Calculations on As_{In}× (next to 3 As and 1 P) in triclinic ordered In0.5Ga0.5P0.5As0.5 in P1, no. 1 (24-atom cell, from the pure elements) with r2SCAN+D3(BJ) (remark: doubtful: it includes the strain energy of another functional's geometry) yield a defect formation energy of 2.10 eV.

With PBE+SOC, we obtain for a (0001) thin film of Bi (about 8 Å thick, with Sb for the outermost Bi) (remark: doubtful) a work function of 4.42 eV.

With DFT-HSE06, we obtain for a sheet of NaSbSeTe in Pmn21 (1 layer) (remark: doubtful: the k-mesh, or the interpolation on it, may be too coarse) a calculated band gap of 0.47 eV.

Calculations on a neutral C vacancy (site 2 of 3) in Si7C3Ge4 in R3m (42-atom cell, from the pure elements) with DFT-r2SCAN (remark: doubtful: it includes the strain energy of another functional's geometry) yield a defect formation energy of -0.24 eV.

Calculations on the monoclinic VMnO4(001) surface in P21/c, no. 14 (7.3 Å film) with DFT-PBE yield a mean distance to the nearest neighbour of 1.799 Å, a distance between the film's outermost nuclei of 6.788 Å and a shortest distance between two atoms of 1.711 Å.

With revPBE+D3(BJ), we obtain for the orthorhombic Bi2Ca(001) surface in Cmcm, no. 63 (9.0 Å film) a surface energy of 0.92 J/m2.

With HSE06@PBE, we obtain for a neutral Zn-on-Cd antisite in MgCdZnO3 in P21 (24-atom cell) a calculated widest gap near the Fermi level of 2.540 eV and a calculated gap between filled and empty levels of 2.540 eV.

Calculations on the alpha-Ca(110) surface (13.5 Å film) with DFT-PBEsol yield a work function of 2.83 eV. In experiments on Ca (Fm-3m), the work function is 2.8 eV (average of many determinations).